DFT results

compound  symmetry  system  theory  result  experiment
boron trifluoride (BF3)  P6_3/m, No. 176  -  rev-vdW-DF2  density 2.05 g/cm³; energy above competing phases 6 meV/atom  BF3 (phase not stated): density 1.87 g/cm³ (143 K, solid, relative density)
Ge4SiTe5  R3m, No. 160  temperature: 300  r²SCAN+rVV10  lattice thermal conductivity along c at 300 K by the Boltzmann equation in r2SCAN 1.54 W/(m K)  -